DFT results

Ba1 Mg1 O2 (P4/nmm) by MACE-MPA-0 (machine-learned potential) -> formation enthalpy -2.69 eV per atom
Al3 Pd1 Ru2 (Cmmm) by DFT (r2SCAN) -> formation enthalpy -0.89 eV per atom
Mg2 N2 Zr1 (P-3m1) by PET-OMAD-S (machine-learned potential) -> formation enthalpy -1.15 eV per atom
Se4 Sn2 Te2 Zr1 (P3m1) by HSE06+D3(BJ) -> formation enthalpy -0.66 eV per atom
Ga3 In2 P3 Te3 (Pmm2) by SCAN+rVV10 (remark: doubtful: it includes the strain energy of another functional's geometry) -> formation enthalpy -0.32 eV per atom
C1 Sb1 Zr2 (R-3m) by DFT (PBEsol) -> formation enthalpy -0.82 eV per atom
Cd1 Cs1 Cu1 Te2 (Cmme) by TPSS (remark: doubtful: it includes the strain energy of another functional's geometry) -> formation enthalpy -0.49 eV per atom
Cd1 Mg3 S1 Se2 Te1 (Amm2) by DFT (PBEsol) -> formation enthalpy -1.00 eV per atom
La1 Nd1 Pt6 Rh4 (Immm) by PET-OMat-S (machine-learned potential) -> formation enthalpy -0.61 eV per atom
Rh1 W4 (I4/m) by optB88-vdW -> formation enthalpy 0.14 eV per atom
Hf2 N4 Ti1 Zr1 (Pmmm) by TM (remark: doubtful: it includes the strain energy of another functional's geometry) -> formation enthalpy -1.85 eV per atom
Hf1 Mg1 N2 (I4$_1$/amd) by DFT (PBEsol) -> formation enthalpy -1.55 eV per atom
Ag1 Au1 Rb2 Se2 (C2/m) by DFT (PBEsol) -> formation enthalpy -0.66 eV per atom
Al3 In1 P2 Sb2 (C2) by SG4 -> formation enthalpy -0.19 eV per atom
Mo1 Nb1 Ta1 (I4/mmm) by BEEF-vdW -> formation enthalpy -0.07 eV per atom
Cl6 Cs1 In1 Pb1 (P312) by DFT (PBEsol) -> formation enthalpy -1.41 eV per atom